Relaxed structures from a DFT study of interstitial H near the interface of SiO2 on the polar faces of 4H-SiC

They can include metastable forms and reference structures, such as a clean host or a free molecule. Learned potentials proposed many of the starting structures, and made any amorphous part.

A periodic cell (C182H17O126Si240, charge +1), relaxed in HSE06:
565
Lattice="10.6704 11.089 0 -11.524 11.089 0 -0.8096 0.6209 25.9901" pbc="T T T"
C 4.076 4.655 0.506
C 3.631 15.71 0.506
C -7.923 7.62 0.632
C 1.892 2.381 0.748
C -1.129 3.046 0.663
C 0.987 5.316 0.728
C -4.941 6.851 0.705
C 6.176 6.875 0.733
C 3.156 7.626 0.659
C -2.826 9.032 0.703
C -3.559 12.135 0.745
C -6.578 12.732 0.654
C 4.493 12.7 0.653
C 0.537 16.391 0.738
C -1.902 6.06 0.779
C 0.18 8.29 0.814
C 8.303 9.013 0.811
C -5.786 9.814 0.788
C 5.3 9.787 0.827
C -8.763 10.562 0.763
C 2.307 10.566 0.8
C -0.677 11.202 0.783
C 10.448 11.18 0.775
C 1.453 13.466 0.776
C -1.509 14.139 0.809
C -4.484 14.981 0.793
C 6.593 14.957 0.783
C -2.339 17.153 0.819
C -0.233 19.375 0.83
Si 2.762 5.852 1.201
C 7.452 11.97 1.154
Si -7.886 13.997 1.229
Si 3.186 13.986 1.246
Si 2.322 16.938 1.173
Si 0.596 3.579 1.336
Si -3.239 7.318 1.337
Si -6.217 8.082 1.337
Si -4.061 10.326 1.282
Si -5.776 16.221 1.309
Si 5.299 16.213 1.299
Si -2.368 4.317 1.359
Si -0.225 6.584 1.442
Si 4.865 8.061 1.37
Si 1.883 8.818 1.373
Si -1.122 9.499 1.386
Si 7 10.186 1.431
Si -7.049 11.047 1.369
Si 4.026 11.027 1.392
Si -10.039 11.75 1.389
Si 1.018 11.754 1.412
Si 9.236 12.451 1.41
Si -4.921 13.267 1.366
Si 6.12 13.266 1.359
Si 0.176 14.669 1.403
Si -2.782 15.405 1.407
Si -3.654 18.387 1.405
Si 1.482 19.906 1.353
Si -1.514 20.579 1.435
Si -1.894 12.454 1.515
Si -0.65 17.671 1.456
C 2.751 5.837 3.139
C 2.323 16.927 3.126
C 0.604 3.601 3.223
C -2.362 4.345 3.236
C -3.219 7.31 3.222
C -6.217 8.067 3.218
C 4.871 8.056 3.247
C -4.062 10.308 3.197
C -7.058 11.034 3.245
C -4.928 13.238 3.247
C -7.904 13.986 3.157
C 3.191 13.979 3.168
C -5.794 16.197 3.208
C 5.298 16.192 3.194
C 1.485 19.892 3.239
C -0.225 6.566 3.289
C 1.9 8.801 3.251
C -1.101 9.517 3.265
C 7.02 10.267 3.305
C 4.032 11.025 3.262
C -10.05 11.753 3.262
C 1.036 11.755 3.281
C -1.923 12.473 3.346
C 9.157 12.468 3.287
C 6.169 13.214 3.255
C 0.192 14.695 3.276
C -2.786 15.441 3.277
C -0.652 17.658 3.305
C -3.647 18.392 3.276
C -1.513 20.607 3.296
Si 2.334 4.116 3.812
Si -3.659 5.589 3.844
Si 4.444 6.324 3.846
Si -4.503 8.566 3.834
Si -6.215 14.472 3.849
Si 4.87 14.479 3.848
Si 1.911 15.213 3.83
Si 4.019 17.428 3.826
Si 0.213 1.892 3.898
Si -0.658 4.838 3.879
Si 1.493 7.064 3.861
Si -1.519 7.799 3.889
Si 6.579 8.52 3.899
Si -7.485 9.304 3.87
Si 3.599 9.295 3.889
Si 0.611 10.022 3.895
Si -2.373 10.746 3.907
Si 8.734 10.74 3.922
Si -5.35 11.514 3.868
Si 5.728 11.499 3.905
Si -8.333 12.267 3.859
Si 2.751 12.262 3.873
Si -0.221 12.984 3.937
Si -3.226 13.717 3.902
Si 7.875 13.721 3.884
Si -1.079 15.929 3.907
Si -4.085 16.666 3.879
Si 1.072 18.158 3.858
Si -1.939 18.885 3.919
Si 0.205 21.111 3.898
C 2.334 4.116 5.722
C -3.655 5.589 5.734
C 4.449 6.334 5.741
C 1.49 7.067 5.749
C -4.507 8.559 5.73
C -6.216 14.465 5.745
C 4.887 14.462 5.742
C 1.918 15.211 5.736
C 4.026 17.427 5.726
C 0.192 1.891 5.774
C -0.658 4.842 5.756
C -1.515 7.802 5.767
C 6.585 8.549 5.775
C -7.488 9.3 5.761
C 3.605 9.298 5.774
C 0.617 10.025 5.781
C -2.375 10.75 5.782
C 8.726 10.755 5.791
C -5.355 11.501 5.755
C 5.737 11.5 5.778
C -8.341 12.258 5.757
C 2.755 12.257 5.767
C -0.228 12.984 5.804
C -3.229 13.717 5.777
C 7.87 13.714 5.761
C -1.082 15.936 5.779
C -4.084 16.676 5.762
C 1.068 18.159 5.75
C -1.94 18.893 5.79
C 0.199 21.115 5.783
Si 0.634 3.623 6.373
Si -2.371 4.357 6.368
Si 2.756 5.834 6.385
Si -0.22 6.572 6.368
Si -3.234 7.322 6.359
Si -6.211 8.063 6.371
Si 4.875 8.055 6.394
Si 1.901 8.792 6.397
Si -1.091 9.526 6.402
Si -4.084 10.272 6.397
Si 7.015 10.27 6.414
Si -7.06 11.022 6.393
Si 4.029 11.02 6.408
Si -10.042 11.754 6.402
Si 1.051 11.753 6.411
Si -1.948 12.479 6.391
Si 9.151 12.482 6.391
Si -4.941 13.222 6.381
Si 6.159 13.223 6.386
Si -7.915 13.977 6.386
Si 3.184 13.977 6.392
Si 0.213 14.715 6.388
Si -2.796 15.443 6.384
Si -5.798 16.191 6.372
Si 5.304 16.198 6.358
Si 2.337 16.929 6.387
Si -0.64 17.663 6.382
Si -3.657 18.403 6.387
Si 1.485 19.882 6.397
Si -1.509 20.617 6.413
C 0.641 3.623 8.248
C -2.368 4.354 8.242
C -0.215 6.576 8.24
C -3.238 7.328 8.231
C -5.8 16.197 8.247
C 5.299 16.198 8.237
C 2.755 5.836 8.277
C -6.212 8.061 8.263
C 4.883 8.06 8.277
C -9.19 8.795 8.282
C 1.904 8.793 8.28
C -1.089 9.531 8.28
C -4.087 10.276 8.283
C 7.014 10.277 8.295
C -7.065 11.019 8.284
C 4.033 11.018 8.293
C -10.048 11.76 8.287
C 1.052 11.756 8.293
C -1.95 12.477 8.257
C 9.149 12.479 8.257
C -4.946 13.213 8.258
C 6.155 13.214 8.261
C -7.914 13.972 8.28
C 3.189 13.973 8.284
C 0.219 14.717 8.259
C -2.793 15.444 8.255
C 2.333 16.929 8.279
C -0.637 17.669 8.252
C -3.661 18.418 8.252
C -1.513 20.623 8.29
Si -1.059 3.104 8.848
Si -1.937 6.112 8.821
Si -4.533 14.942 8.838
Si 6.564 14.946 8.837
Si -2.358 17.2 8.834
Si 1.049 5.342 8.908
Si -4.935 6.829 8.888
Si -7.908 7.564 8.92
Si 3.184 7.56 8.92
Si 0.194 8.296 8.899
Si -2.805 9.042 8.9
Si -5.791 9.781 8.923
Si 5.307 9.781 8.931
Si -8.767 10.522 8.916
Si 2.33 10.519 8.919
Si -11.762 11.266 8.912
Si -0.667 11.262 8.906
Si -3.653 12.003 8.914
Si 7.447 12.006 8.923
Si -6.644 12.738 8.939
Si 4.456 12.739 8.944
Si -9.616 13.489 8.923
Si 1.483 13.489 8.924
Si -1.483 14.191 8.85
Si -7.493 15.693 8.919
Si 3.608 15.697 8.918
Si 0.628 16.435 8.916
Si -5.361 17.915 8.897
Si -0.228 19.388 8.908
Si -3.227 20.133 8.916
C -1.046 3.092 10.705
C -1.937 6.118 10.666
C -1.472 14.181 10.705
C -4.542 14.933 10.682
C 6.555 14.935 10.684
C -2.36 17.209 10.676
C 1.049 5.339 10.813
C -4.933 6.827 10.783
C -7.905 7.567 10.822
C 3.191 7.564 10.817
C 0.191 8.291 10.783
C -2.806 9.041 10.789
C -5.791 9.78 10.824
C 5.309 9.783 10.828
C -8.772 10.524 10.801
C 2.329 10.523 10.801
C -11.767 11.274 10.799
C -0.671 11.271 10.79
C -3.65 12.008 10.817
C 7.45 12.011 10.828
C -9.618 13.498 10.824
C 1.481 13.501 10.821
C -7.488 15.695 10.819
C 3.612 15.699 10.82
C 0.626 16.434 10.819
C -5.358 17.916 10.785
C -0.235 19.384 10.793
C -3.232 20.135 10.806
C -6.646 12.736 10.863
C 4.453 12.74 10.867
Si -2.367 4.353 11.091
Si -2.793 15.441 11.089
Si -5.327 5.091 11.392
Si -0.261 6.559 11.393
Si -3.217 7.296 11.385
Si -9.202 8.799 11.421
Si 1.895 8.796 11.411
Si -1.089 9.539 11.385
Si -4.08 10.277 11.436
Si -10.054 11.765 11.408
Si 1.043 11.766 11.394
Si -1.942 12.512 11.444
Si -4.92 13.25 11.447
Si 0.176 14.713 11.45
Si -5.754 16.179 11.386
Si -0.685 17.651 11.402
Si -3.643 18.386 11.392
Si -1.512 20.632 11.401
Si -1.512 1.426 11.457
Si 0.601 3.62 11.454
Si 2.763 5.841 11.451
Si -6.198 8.057 11.468
Si 4.9 8.057 11.462
Si 7.015 10.283 11.451
Si -7.078 10.996 11.48
Si 4.023 11 11.483
Si 6.177 13.253 11.455
Si -7.924 13.988 11.497
Si 3.172 13.992 11.497
Si 2.339 16.933 11.459
C -2.36 4.337 12.812
C -2.787 15.427 12.81
C -1.087 9.555 13.248
C 1.045 11.772 13.242
C -5.28 5.078 13.271
C -0.288 6.53 13.29
C -3.198 7.266 13.278
C -9.222 8.796 13.291
C 1.876 8.796 13.279
C -4.08 10.277 13.321
C 7.011 10.286 13.341
C -10.05 11.767 13.262
C -5.708 16.168 13.259
C -0.715 17.622 13.3
C -3.626 18.357 13.283
C -1.511 20.648 13.267
C -1.517 1.452 13.428
C 0.562 3.624 13.402
C 2.783 5.858 13.352
C -6.18 8.05 13.41
C 4.918 8.055 13.393
C -7.08 10.977 13.401
C 4.02 10.985 13.405
C -1.95 12.539 13.408
C -4.905 13.264 13.373
C 6.192 13.267 13.383
C 3.152 14.014 13.45
C 0.134 14.722 13.392
C 2.359 16.948 13.363
C -7.941 14.009 13.454
Si -0.905 4.792 13.84
Si -3.46 5.435 13.79
Si -1.504 7.814 13.84
Si -1.334 15.882 13.838
Si -3.888 16.524 13.787
Si -2.744 2.882 13.872
Si -6.539 6.292 13.937
Si 4.556 6.299 13.913
Si 1.418 7.073 13.885
Si -10.482 10.047 13.883
Si 0.612 10.049 13.852
Si -2.37 10.773 13.919
Si 8.725 10.775 13.934
Si 2.728 12.242 13.944
Si -3.172 13.968 13.865
Si 0.992 18.161 13.897
Si -1.933 18.905 13.852
Si 0.221 1.873 13.992
Si 2.247 4.193 14.029
Si -4.434 8.525 13.957
Si 6.659 8.526 13.959
Si -7.545 9.212 14.035
Si 3.556 9.218 14.016
Si -5.355 11.517 13.961
Si 5.736 11.53 13.995
Si -8.365 12.236 13.958
Si -0.215 12.971 13.954
Si -6.174 14.503 13.952
Si 4.916 14.5 13.96
Si 1.814 15.286 14.039
C -2.378 4.406 15.129
C -2.806 15.491 15.125
H 1.251 7.15 15.331
H 0.831 18.234 15.344
O 4.813 6.167 15.537
O -1.56 7.948 15.469
O -10.428 10.217 15.526
O 0.651 10.232 15.486
O -2.363 10.513 15.549
O -1.997 19.038 15.48
O 1.996 4.473 15.642
O -6.287 6.14 15.565
O -4.107 8.562 15.585
O 6.98 8.559 15.587
O -7.782 8.931 15.65
O 3.348 8.944 15.628
O 8.726 10.514 15.563
O -5.455 11.531 15.576
O 5.613 11.598 15.615
O -8.576 12.122 15.586
O 2.505 12.141 15.571
O -0.033 12.774 15.607
O -5.995 14.721 15.579
O 5.064 14.693 15.593
O 0.418 1.657 15.651
O 1.556 15.572 15.654
Si -2.613 9.005 16.121
Si -3.054 20.094 16.131
H -2.393 4.445 16.214
Si -9.999 11.637 16.213
Si 1.063 11.663 16.154
H -2.822 15.532 16.21
Si -6.322 16.008 16.504
Si 4.746 15.969 16.536
O 2.474 6.745 17.034
H -0.722 1.724 17.129
Si 2.421 5.139 17.062
Si -8.039 8.244 17.113
Si 3.035 8.264 17.078
Si -5.303 11.846 17.138
H -1.139 12.896 17.085
Si 1.959 16.217 17.096
O 2.008 17.833 17.09
Si 5.782 11.831 17.199
O -4.08 12.883 17.313
O 6.993 12.876 17.415
O 3.432 15.645 17.413
O -7.63 15.653 17.379
O -5.247 16.386 17.642
O -4.84 5.179 17.69
O -2.365 8.948 17.691
O 1.124 11.538 17.744
O -6.637 12.558 17.732
O -2.799 20.043 17.698
O -6.586 8.202 17.801
O 6.108 10.377 17.837
O -9.88 11.502 17.814
O 4.436 8.271 17.868
O 1.904 9.073 17.898
O -5.038 10.417 17.864
O 4.458 12.449 17.913
O -1.519 12.692 17.947
O -1.103 1.506 17.988
O -9.04 9.098 18.058
O 1.531 4.628 18.306
O 1.062 15.673 18.327
Si -2.934 13.293 18.375
Si 8.182 13.256 18.435
O -2.332 3.787 18.517
O -2.832 14.916 18.507
Si -5.539 9.083 18.64
O -2.185 6.487 18.701
Si 5.548 9.107 18.674
Si 1.344 10.305 18.779
O -2.582 17.617 18.761
Si -2.737 7.992 18.935
Si -9.631 10.328 18.929
O -4.345 8.076 19.041
Si -3.174 19.115 18.959
O 6.736 8.075 19.053
Si -6.954 13.322 19.127
Si -5.651 16.142 19.234
Si -5.226 4.947 19.289
Si 4.086 13.227 19.295
O -8.506 13.735 19.268
O 2.538 13.69 19.302
O -6.012 14.58 19.393
Si -2.395 5.083 19.486
O -0.062 10.028 19.509
O 5.045 14.49 19.519
Si -2.847 16.196 19.501
Si 1.945 3.779 19.631
Si 1.436 14.798 19.653
H -6.719 17.023 19.692
O -0.367 21.122 19.657
O -3.374 12.603 19.772
H 4.403 16.948 19.753
O 2.411 10.634 19.928
O 7.786 12.63 19.88
O -6.243 9.573 19.995
O 4.898 9.661 20.023
O -3.868 5.171 20.147
O -8.595 10.676 20.147
O -4.325 16.35 20.139
O 0.595 3.093 20.187
O 0.075 14.108 20.195
O -2.087 8.584 20.28
O -6.564 12.267 20.276
O -2.536 19.774 20.277
O 4.344 12.214 20.529
O -1.278 4.921 20.64
Si -1.043 9.72 20.745
Si 3.844 10.679 20.679
Si -7.05 10.785 20.661
O -1.763 15.953 20.667
O 2.517 4.752 20.83
Si -1.436 20.813 20.824
O 1.986 15.748 20.879
Si -0.421 3.713 21.287
O -1.881 10.997 21.269
Si -2.872 12.278 21.261
Si 8.38 12.361 21.346
Si -0.962 14.696 21.3
O 9.312 11.042 21.367
O 1.152 6.811 21.73
O -1.396 2.545 21.783
O -2.001 13.559 21.751
O 0.618 17.784 21.789
O -0.161 9.123 21.97
Si 1.762 5.361 22.133
O -0.67 20.104 22.063
O 3.811 10.181 22.189
O -6.604 10.712 22.22
O -4.185 12.032 22.195
Si 1.213 16.327 22.182
O 7.118 12.245 22.387
O 0.519 4.348 22.461
O -0.031 15.306 22.5
Si 0.273 7.764 22.692
Si -0.244 18.733 22.771
H 3.235 10.507 22.881
Si -5.481 11.543 23.052
O -1.055 6.97 23.189
O -1.574 17.906 23.234
O 2.642 5.595 23.472
O 2.105 16.554 23.519
O 4.748 12.545 23.845
Si 6.356 12.481 23.781
O -6.271 12.695 23.837
O -1.94 4.573 23.934
O 1.169 8.037 24.014
O -2.714 15.567 24.144
O 0.712 19.03 24.054
O 3.736 14.775 24.241
O -6.013 5.982 24.323
O -7.166 8.162 24.276
O -4.419 8.246 24.307
O 3.918 8.203 24.332
O 6.542 8.575 24.32
O -4.947 10.651 24.281
O -11.034 11.287 24.326
O -1.752 13.138 24.348
O -7.36 14.839 24.254
O -6.372 17.162 24.34
O -1.376 1.963 24.362
Si -1.371 6.013 24.433
O -8.675 10.122 24.354
O 2.42 10.175 24.431
O -2.397 10.396 24.353
O -0.006 11.241 24.37
O -8.854 12.696 24.378
O 2.172 12.692 24.383
O -2.669 21.353 24.407
O 6.908 13.824 24.549
Si -1.975 16.996 24.497
Si -7.778 16.328 24.603
Si 3.261 16.25 24.608
Si -2.231 3.265 24.828
Si -5.779 7.508 24.828
Si -8.653 8.564 24.772
Si 2.44 8.595 24.814
Si -3.794 9.686 24.837
O 6.588 11.212 24.767
Si -7.408 13.332 24.757
Si 3.632 13.283 24.757
Si 5.328 7.605 24.862
Si -9.542 11.34 24.912
Si -1.476 11.64 24.91
Si 9.703 11.587 24.915
Si 7.389 9.812 24.971
Si 1.474 11.354 24.963
Si -2.726 14.22 25.074
O 0.006 5.804 25.287
O -2.515 6.731 25.338
O -0.572 16.796 25.323
O -4.066 13.229 25.363
O -3.049 17.877 25.364
H 1.024 2.985 25.642
H -0.64 8.875 25.71
H -6.622 10.448 25.686
H 4.52 10.438 25.724
H 0.552 14.097 25.673
H -5.259 15.592 25.69
H 5.796 15.555 25.68
H -1.081 19.958 25.727
